Calculated properties

Formula; Case; Functional; Remark; O K-edge XAS onset shift vs. the same atom in the defect-free structure [eV]; ΔE_centroid (O K-edge XAS, relative to the same atom without the defect) [eV]
amorphous In-Ga oxide (In:Ga = 1:5); "O atom (of a hydroxyl; neighbours Ga at 2.00 Å (which has 5 O), In at 2.22 Å (6 O), In at 2.32 Å (5 O); H at 0.991 Å; 0.99 Å from the defect) at interstitial H (charge +1; as a hydroxyl; nearest metals Ga at 2.5 Å, Ga at 2.6 Å, In at 2.8 Å, Ga at 2.8 Å and In at 2.9 Å)"; LAK with a full core hole on r2SCAN geometries; "such values missed their lab check; a learned potential made the glass"; 2.20; 1.10
amorphous InGaZnO4 of low density (5.53 g/cm³); "O atom (neighbours Ga at 1.81 Å (which has 4 O), In at 2.11 Å (6 O), In at 2.34 Å (5 O); 3.36 Å from the defect) at an O vacancy (charge +2; the missing O was bonded to 1 Ga and 2 Zn; nearest metals Zn at 2.3 Å, Ga at 2.3 Å, Ga at 3.0 Å, Zn at 3.2 Å and Ga at 3.8 Å)"; LAK with a full core hole on r2SCAN geometries; "such values missed their lab check; a learned potential made the glass; includes a lasting rearrangement of the glass"; -0.25; 0.18